{"formula": "LaMgSiN3", "sg": "Cc", "xc": "HSE06", "magnetic moment per atom [μB/atom]": 0.0}
{"formula": "Nb₃C₂Se", "sg": "P6₃/mmc", "xc": "r²SCAN", "logarithmic moment ω_log of the Eliashberg spectral function at the r2SCAN level [meV]": 23.7, "clean-limit London penetration depth (r2SCAN) [nm]": 71, "r2SCAN superconducting coherence length in the clean limit [nm]": 303, "spread of SC gap Δ(k) over the FS, r2SCAN [%]": 39, "twice the first moment of the Eliashberg function α²F(ω) in r2SCAN [meV²]": 454}
{"formula": "ErCoB2", "sg": "Pnma", "xc": "r²SCAN", "remark": "4f moments left out", "max. atomic moment [μ_B]": 0.60, "magnetization [T]": 0.00, "min(E_non-FM) − EFM [meV per magnetic atom]": -5}
{"formula": "BaAg₂(O₂)Br₂", "sg": "I4/mmm", "xc": "the Bethe-Salpeter equation for an X-ray absorption spectrum (on r2SCAN's bands)", "BSE absorption cross-section at the first O K-edge peak [Mb]": 4.46}
{"formula": "Na₃Ag₄Fe₂Cr₃O₁₆", "sg": "Cm", "xc": "r2SCAN+U", "E_f [eV per atom]": -1.4}
{"formula": "Ca₂Y₃N₄", "sg": "R3̄m", "case": "spin-orbit: if heavy", "xc": "r²SCAN", "r2SCAN resistivity of a square wire of width 8 nm at 300 K, including any spin-orbit correction [uOhm cm]": 39.9}
{"formula": "LiBa₃CeMgCd₄As₇", "sg": "R3m", "xc": "r²SCAN", "volume per atom [Å3/atom]": 27}
{"formula": "Ba₃Cu₂Sn₂Se₈", "sg": "Fdd2", "xc": "HSE06", "theoretical smallest valence-to-conduction band separation at the same k-point [eV]": 2.15, "ρ [g/cm^3]": 5.30, "energy above the convex hull of competing phases [meV atom⁻¹]": 12}
{"formula": "CaMg₃Al₂Te₇", "sg": "P1", "xc": "r²SCAN", "theoretical band gap [eV]": 2.6}
{"formula": "ZnAlBO₄", "sg": "Pnma", "case": "(010) slab", "xc": "PBEsol", "VBM depth below vacuum [eV]": 5.8}
{"formula": "aluminium oxide", "sg": "Pnma", "case": "temperature: 300, grain: 20", "xc": "Boltzmann equation in the hybrid HSE06", "average κL at 300 K (HSE06, BTE) [W/m·K]": 31.55, "lowest principal lattice thermal conductivity (LTC) at 300 K from an HSE06 phonon BTE calculation [W/m·K]": 21.83, "ratio of κL along the most conductive direction to that along the least conductive at 300 K (Boltzmann transport, HSE06)": 2.02, "mean relative phonon linewidth at 300 K (BTE, HSE06) [%]": 0.74, "wave-like tunneling fraction of κL at 300 K from the Boltzmann transport equation with HSE06 [%]": 1.95, "isotropically averaged κph for 20 nm grains at 300 K at the HSE06 level [W/m·K]": 11.2, "observed": "Al2O3 (sapphire, R-3c): thermal conductivity 0.4 W/(cm K) (300 K)"}
{"formula": "Cs2Au5In8", "sg": "P3m1", "xc": "phonons alone in PBEsol, at 300 K, with spin-orbit coupling", "intrinsic (phonon-limited) resistivity ρe-ph at T = 300 K with spin-orbit coupling (SOC) [uOhm cm]": 34.33, "electron mean free path at 300 K including spin-orbit coupling [nm]": 9.1}
{"formula": "CdInPS", "sg": "P3m1", "case": "temperature: 300", "xc": "HSE06", "c-axis κl at T = 300 K obtained by solving the BTE at the HSE06 level [W/m·K]": 21.37}
{"formula": "CaSiTeO₆", "sg": "P6̄c2", "xc": "r²SCAN", "magnetic moment per atom [μB/atom]": 0.0}
{"formula": "Rb₄Cu₆O₅", "sg": "P6₃/m", "xc": "Boltzmann equation in r2SCAN+U", "r2SCAN+U BTE mode-averaged phonon linewidth normalized by frequency at 300 K [%]": 8.10}
{"formula": "La₂Gd₂Cu₂MnO₁₀", "sg": "P2₁/c", "xc": "r2SCAN+U, with HSE06's ε∞", "highest phonon frequency at Γ with the non-analytical term correction [cm-1]": 704, "maximum refractive index n over all polarization directions": 2.38}
{"formula": "Ti10CuGa2Sb5", "sg": "Cm", "xc": "r2SCAN+rVV10", "magnetic moment per atom [μB/atom]": 0.0}
{"formula": "tetragonal beta-bismuth trioxide", "xc": "HSE06", "theoretical smallest valence-to-conduction band separation at the same k-point [eV]": 2.68, "observed": "band gap 2.58 eV (β, tetragonal)"}
{"formula": "Y₂MgAu₆", "sg": "I4/mmm", "case": "(116) slab", "xc": "r²SCAN", "surface energy per unit area [J/m2]": 1.1}
{"formula": "ferrielectric copper indium phosphorus sulfide", "xc": "HSE06", "theoretical smallest valence-to-conduction band separation at the same k-point [eV]": 2.69}
{"formula": "Ca₂PbGe₂SiO₉", "sg": "P1̄", "xc": "r²SCAN", "theoretical smallest valence-to-conduction band separation at the same k-point [eV]": 4.49}
{"formula": "Mg2MnNb2O8", "sg": "C2/c", "case": "(311) surface", "xc": "r2SCAN+U", "surface energy per unit area [J/m2]": 1.1}
{"formula": "ScIn₅O₈", "sg": "R3̄m", "xc": "r2SCAN+rVV10", "E_f [eV per atom]": -2.0}
{"formula": "Ag₂CdGeTeS₃", "sg": "Pmn2₁", "xc": "r²SCAN", "ρ [g/cm^3]": 5.21, "atomisation energy per atom [eV per atom]": 3.08}
{"formula": "Bi₃Ti₃O₁₁", "sg": "P2/c", "case": "(100) slab", "xc": "r²SCAN", "surface energy per unit area [J/m2]": 0.7}
{"formula": "SnF₃", "sg": "R3̄c", "xc": "r2SCAN+rVV10", "a-axis plasma frequency [eV]": 3.56, "plasma frequency ωp along b [eV]": 3.56, "c-axis plasma energy ħω_p [eV]": 3.56, "max. eigenvalue of the ωp tensor [eV]": 3.56}
{"formula": "ErZr₂TaRu₄", "sg": "P4/mmm", "case": "(110) slab", "xc": "r²SCAN", "surface energy per unit area [J/m2]": 2.2}
{"formula": "K3Ni5O10", "sg": "Cm", "xc": "r2SCAN+U", "K0 [GPa]": 97}
{"formula": "TiSiSe₃", "sg": "C2/m", "xc": "r2SCAN+rVV10", "volume per atom [Å3/atom]": 23}
{"formula": "DyZnGa", "sg": "P6₃mc", "xc": "phonons alone in PBEsol, at 300 K", "electron mean free path at 300 K [nm]": 24.1}
{"formula": "LiAlP2S6", "sg": "P-31c", "xc": "r2SCAN with the gap of HSE06, with independent particles", "maximum principal long-wavelength index of refraction": 2.54, "effective single-oscillator energy [eV]": 6.7}
{"formula": "Li5MgPd3GeSb2", "sg": "Imm2", "xc": "r2SCAN+rVV10", "smallest eigenvalue of the plasma frequency tensor [eV]": 4.66, "intermediate-to-maximum principal plasma frequency ratio": 0.98, "solar absorptance of a flat surface [%]": 39, "luminous transmittance in daylight (10 nm film) [%]": 82, "−Re(ε)/Im(ε) at a wavelength of 633 nm": 1.26, "optical reflectivity at a wavelength of 633 nm [%]": 54}